We ran r2SCAN on Sr3AcRhO6 (R-3c) and found that its in-plane electron effective mass m*ab is 4.6 mₑ and its electron effective mass along the c axis is 2.8 mₑ.
When CeOI2 (R3m) is calculated with r²SCAN+rVV10, the in-plane electron effective mass m*ab is 48 mₑ and the electron effective mass along the c axis is 44 mₑ.
We ran r²SCAN+U on InScMnF6 (P312) and found that its in-plane electron effective mass m*ab is 0.75 mₑ and its electron effective mass along the c axis is 0.59 mₑ.
When SrIrF5 (C2/c) is calculated with r2SCAN, the electron effective mass along the c axis is 0.51 mₑ and the electron effective mass me* along the b direction is 30 mₑ.
We ran r²SCAN+U on BiFeO3 (bismuth ferrite) (P4mm) and found that its in-plane electron effective mass m*ab is 0.36 mₑ and its electron effective mass along the c axis is 0.44 mₑ.
We ran r2SCAN on ordered PtSe0.5S0.5 (P-4m2) and found that its in-plane electron effective mass m*ab is 0.91 mₑ and its electron effective mass along the c axis is 0.66 mₑ.
When RuNa4H6 (R-3c) is calculated with r2SCAN, the in-plane electron effective mass m*ab is 0.75 mₑ and the electron effective mass along the c axis is 0.70 mₑ.
We ran r²SCAN+rVV10 on C3H5CdNO2S (P212121) and found that its electron effective mass along the a axis is 0.57 mₑ, its electron effective mass me* along the b direction is 1.9 mₑ and its electron effective mass along the c axis is 2.6 mₑ.